With DFT (r2SCAN), we obtain for a Sb-on-Ge substitution in hexagonal Ge1 La2 Rh3 (P63/mmc, No. 194) (sublattice concentration 1/6) a density of states within about 0.4 eV of the Fermi energy of 0.646 states/eV per atom. With DFT (r2SCAN), we obtain for Ba4Ge2O (P21/m) a density of states within about 0.4 eV of the Fermi energy of 0.287 states/eV per atom.